At the DFT-r2SCAN level, the (10-10) face of HfN (space group P63/mmc) (slab thickness = 5.4 Å) shows a DOS near E_F (about ±0.2 eV) of 0.227 states/eV per atom. At the DFT-PBEsol level, a neutral Ni-on-S antisite in pyrite-type NiS2 (space group Pa-3) (24-atom cell, Ni-rich) shows a defect formation energy of 0.70 eV. According to DFT (LDA), a two-dimensional crystal of 2H-GaS (2-layer stack) has an electron effective mass m* of 0.50 m₀. According to PET-OMat-S (machine-learned potential), neutral nitrogen in an interstitial position in gray antimony (Sb) (32 atoms per supercell, pure elements as reference) has a defect formation energy of 2.21 eV. According to DFT-PBE, the (1 0 1) face of Fe2B (space group I4/mcm) (slab thickness = 4.8 Å) has a DOS near E_F (about ±0.2 eV) of 0.783 states/eV per atom, a near-E_F spin polarization of -35.30 % and a largest local spin magnetic moment μ_spin of 2.647 μ_B. At the DFT-PBE level, a cadmium substitutional on aluminum in alpha-RbAlF4 (space group P4/mbm) (on 1 of 4 sublattice sites) shows a substitution energy E_sub of 8.45 eV. Experimentally, Si3N4 (phase not stated) has a mean surface energy of 1.8 J/m² (clean powder surface). At the PET-OMat-S (machine-learned potential) level, the (0001) face of beta-Si3N4 (slab thickness = 7.3 Å) shows an E_surf of 2.72 J/m^2. According to r2SCAN+rVV10, a two-dimensional crystal of Ge2Sb4Se3Te5 (space group Cm) (1-layer) (remark: doubtful) has an ionization energy of 5.56 eV. According to DFT-PBE, BaZrAl4SiGe3 (space group Pm) has a mean atomic volume of 21.8 A^3/atom. At the DFT-PBE level, the (10-10) surface of wurtzite BP (space group P63mc) (11.1 Å film) shows an electron affinity (EA) of 4.46 eV. According to MACE-MPA-0 (machine-learned potential), GeSi3C3Sn (space group Cm) has a bulk modulus K of 123 GPa. According to DFT-PBE, In2Al8P5SbAs4 (space group Cm) has a mean atomic volume of 23.7 A^3/atom. According to B3LYP, Cu3VSe3S (space group R3m) (remark: doubtful: it includes the strain energy of another functional's geometry) has a ΔH_mix relative to Cu3VS4 (P-43m) and Cu3VSe4 (P-43m) of -1.233 meV atom⁻¹. At the PBE0@PBE level, an antimony substitutional on germanium (site 1 of 2) in GeSi2N4 (space group Pm) (on 1 of 4 sublattice sites) shows a theoretical widest gap in the density of states around E_F of 2.128 eV, a theoretical energy separation between the highest filled and lowest empty states of 2.016 eV, a net magnetic moment of the simulation cell (spin only) of 1 μ_B and a largest local spin magnetic moment μ_spin of 0.168 μ_B. At the HSE06@PBE level, the (010) surface of InGaAl2P4 (space group Cm) (6.0 Å film) shows a theoretical direct band gap of 1.271 eV. In experiments on unstrained MnS (α, Fm-3m), the ordered moment is 5 μB (for Mn, low temperature, neutron diffraction). According to DFT-PBE, MnS (space group I-4m2) (under +2% of biaxial strain in the (001) plane) has a largest local spin magnetic moment μ_spin of 4.047 μ_B. At the DFT-PBE level, the (11-20) face of GdAgS2 (space group R3m) (slab thickness = 4.4 Å) shows a largest local spin magnetic moment μ_spin of 6.765 μ_B. According to DFT-PBEsol, Sn2GeSi (space group Pmm2) has a bulk modulus K of 57 GPa. At the PET-OMAD-S (machine-learned potential) level, L21 CuAuZn2 shows an E_form of -0.16 eV atom⁻¹. At the optB86b-vdW level, a neutral tellurium antisite on the bismuth site (site 2 of 2) in GeBi2Sb2Te7 (space group P3m1) (36 atoms per supercell, pure elements as reference) (remark: doubtful: it includes the strain energy of another functional's geometry) shows a defect formation energy of 1.29 eV. According to DFT-PBE, a neutral O vacancy in anatase HfO2 (space group I41/amd) (30-atom cell, Hf-rich) (remark: doubtful: it includes the strain energy of another functional's geometry) has a defect formation energy of 1.26 eV. At the WC level, the (110) surface of Nb2RhGa (space group Pmmm) (9.3 Å film) shows a DOS near E_F (about ±0.2 eV) of 0.696 states/eV per atom. At the RPBE level, the (1 1 0) face of Sc3InAlN5 (space group I4mm) (slab thickness = 4.4 Å) (remark: doubtful: it includes the strain energy of another functional's geometry) shows an E_surf of 0.74 J/m^2. According to DFT-r2SCAN, the (11-20) surface of CuPt-ordered Ga2AsSb (space group R3m) (4.2 Å film) has an electron affinity (EA) of 3.76 eV. At the DFT-r2SCAN level, a sheet of Hf2TiSe6 (space group C2/m) (2 layers) shows an electron affinity (EA) of 5.39 eV. According to r2SCAN+rVV10, a strontium substitutional on potassium in KPd2O3 (space group R-3m) (on 1 of 8 sublattice sites) has a net magnetic moment of the simulation cell (spin only) of 1 μ_B and a largest local spin magnetic moment μ_spin of 0.194 μ_B. At the DFT-PBE level, the (1 0 0) face of perovskite CaMnO3 (space group Pnma) (slab thickness = 8.0 Å) (remark: not the ground state) shows an ionization energy of 5.49 eV. According to DFT-PBE, a neutral Mo vacancy in TiMo2Si6 (space group C222) (36-atom cell) has a DOS near E_F (about ±0.4 eV) of 0.371 states/eV per atom. According to DFT-PBE, the (11-20) face of CaHfO2F2 (space group R3m) (slab thickness = 7.4 Å) has an electron affinity (EA) of 1.46 eV. According to DFT (LDA), a tantalum substitutional on tungsten in WMoS2Se2 (space group P-6m2) (on 1 of 4 sublattice sites) (remark: doubtful: it includes the strain energy of another functional's geometry) has a substitution energy E_sub of -0.40 eV. According to DFT-PBE, the (0 1 0) face of ScAl3N4 (space group Cm) (slab thickness = 6.5 Å) has an ionization energy of 5.02 eV. According to DFT-r2SCAN, a gallium substitutional on tin (site 3 of 4) in Au3Cu5Sn8 (space group P2/m) (12.5% Ga-doped) has a DOS near E_F (about ±0.4 eV) of 0.327 states/eV per atom.